Simulation summary

With scalar-relativistic ωB97M-V, we obtain for the platinum–gold neutral-atom pair in isolation (lowest electronic state found, head-on collision, by centre-of-mass energy) (remark: not checked against measurements) a distance of closest approach (at 300 eV) of 1.030 Å, a distance of closest approach (at 1000 eV) of 0.787 Å and a distance of closest approach (at 3000 eV) of 0.594 Å.
Calculations on the fluorine–iridium neutral-atom pair in isolation (lowest electronic state found, head-on collision, by centre-of-mass energy) with scalar-relativistic ωB97M-V (remark: not checked against measurements; lacks spin-orbit coupling, which matters here) yield a distance of closest approach (at 1 eV) of 1.433 Å, a distance of closest approach (at 3 eV) of 1.385 Å, a distance of closest approach (at 10 eV) of 1.278 Å, a distance of closest approach (at 30 eV) of 1.123 Å, a distance of closest approach (at 100 eV) of 0.907 Å and a distance of closest approach (at 300 eV) of 0.703 Å.
Calculations on the niobium–palladium neutral-atom pair in isolation (lowest electronic state found, head-on collision, by centre-of-mass energy) with scalar-relativistic MP2 (remark: not checked against measurements) yield a distance of closest approach (at 1 eV) of 1.720 Å, a distance of closest approach (at 3 eV) of 1.665 Å, a distance of closest approach (at 10 eV) of 1.541 Å, a distance of closest approach (at 30 eV) of 1.364 Å, a distance of closest approach (at 300 eV) of 0.912 Å and a distance of closest approach (at 3000 eV) of 0.4844 Å.
Calculations on the chromium–yttrium neutral-atom pair in isolation (lowest electronic state found, head-on collision, by centre-of-mass energy) with scalar-relativistic Hartree-Fock (remark: not checked against measurements) yield a distance of closest approach (at 3000 eV) of 0.3989 Å.